First-principles data

When Cmce P (010) contacted by Cmcm ScGe2 (010) is calculated with r²SCAN+rVV10 with HSE06 band edges (remark: this method failed a lab check: a barrier's change between two metals on one substrate), the electron barrier is 0.17 eV and the hole barrier is 0.23 eV.
When R-3 CaPdF6 (01-12) contacted by P-62m Pt2Ge (11-21) is calculated with r²SCAN+rVV10 with HSE06 band edges (remark: this method failed a lab check: a barrier's change between two metals on one substrate), the electron barrier is 1.28 eV and the hole barrier is 3.16 eV.
When CaSn3 on a ZnTe (001) substrate is calculated with r²SCAN with HSE06 band edges (remark: this method failed its lab check), the electron barrier is 0.30 eV and the hole barrier is 1.66 eV.
We ran r²SCAN with HSE06 band edges on TiIr3 on c-BN(001) (remark: this method failed its lab check) and found that its electron barrier is 3.78 eV and its hole barrier is 2.00 eV.
When LaPd5 on a 3C-SiC (110) substrate is calculated with r²SCAN with HSE06 band edges (remark: this method failed its lab check), the electron barrier is 0.51 eV and the hole barrier is 1.71 eV.
When AuPb2 on Ga2AsSb(001) is calculated with r²SCAN with HSE06 band edges (remark: this method failed its lab check), the electron barrier is 0.31 eV and the hole barrier is 0.10 eV.
We ran r²SCAN with hybrid band edges on the Ti0.9Ta0.1O1.76N0.2/GaN heterojunction (remark: a learned potential made the glass; this method failed a lab check: barrier for electrons) and found that its electron barrier is 0.443 eV.
When Cmc21 Ge2ON2 (110) contacted by I4/mcm Zr2Si (101) is calculated with r²SCAN+rVV10 with HSE06 band edges (remark: this method failed a lab check: a barrier's change between two metals on one substrate), the electron barrier is 1.42 eV and the hole barrier is 3.04 eV.